Simulation summary

We ran B2GP-PLYP-D3(BJ)//ωB97X-D3(BJ) on the gas-phase dissociative electron attachment e⁻ + WCl2 → WCl⁻ + Cl (remark: not checked against measurements; a ground state's spin is unsure) and found that its 0 K thermochemical limit for the reaction is 3.04 eV.
When the SnS-type phase of monolayer SnS (at -2% biaxial strain, in a form with the polar displacement turned along the zigzag axis, on the polar form's lattice) is calculated with DFT-r2SCAN (remark: not checked against measurements), the total energy minus that of the polar form is 161.22 meV per 4-atom cell.
We ran RPBE//rev-vdW-DF2 on splitting of Rh(PF₃)₂* into Rh(PF₃)* + PF₃* on the mixed aluminum/rhodium-terminated RhAl(110) surface (remark: this method puts whole depositions too far uphill) and found that its reaction energy for separately adsorbed reactants and products is -0.01 eV.
When the aqueous oxidation of the Ge-Si bond of GeH2(SiH3)-SiH3 (a cluster model of SiGe) by peracetic acid with HF (1 mol dm⁻³ preassociated etchant, 3 further water molecules treated explicitly, oxidation in one elementary step) is calculated with PBE0-D3(BJ)/SMD//B3LYP-D4 (remark: this method missed its lab check; the change with temperature is unreliable; ωB97M-V's barriers for Ge and SiGe are far above those from measured etch rates), the log10(k_Eyring/s⁻¹) per bond at 80 °C with 1 mol/L pre-associated etchant is -2.9.
When a pair of neutral Fe and As atoms in vacuum (lowest-energy state found, classical scattering from the repulsive branch, as a function of c.m. collision energy) is calculated with scalar-relativistic LDA (remark: not checked against measurements), the momentum transfer cross-section σ_mt at a collision energy of 100 eV is 3.57 Å², the momentum transfer cross-section σ_mt at a collision energy of 300 eV is 2.27 Å², the momentum transfer cross-section σ_mt at a collision energy of 1000 eV is 1.20 Å² and the momentum transfer cross-section σ_mt at a collision energy of 3000 eV is 0.605 Å².
We ran DFT-r2SCAN on an O vacancy near the interface of monoclinic HfO₂ with its (001) face on amorphous SiO₂ (6.2 Å into the amorphous SiO2 from interface 1, at a site bonded to 2 Si, Fermi level at the VBM of monoclinic HfO2, against O2 molecules) (remark: one site in one model; not checked against measurements) and found that its ΔE_f, charge state +1 is 4.56 eV and its ΔE_f, charge state 0 is 5.08 eV.
When an O atom (neighbours Ga at 1.86 Å (which has 4 O), Zn at 1.99 Å (5 O), Zn at 2.06 Å (5 O), In at 2.34 Å (6 O)) in InGaZnO₄ (amorphous, low density, 5.24 g/cm³) (defect-free, melt-quenched sample 5) is calculated with LAK ΔSCF on r2SCAN geometries (remark: not checked against measurements; a learned potential made the glass), the ΔBE(O 1s) relative to the O mean in the defect-free film is 0.05 eV.
We ran ωB97M-V//ωB97X-D3(BJ) on the gas-phase fragmentation [CoHCl]⁺ (rearranged structure) → [CoH]⁺ + Cl (remark: not checked against measurements) and found that its dissociation energy at 0 K is 3.52 eV.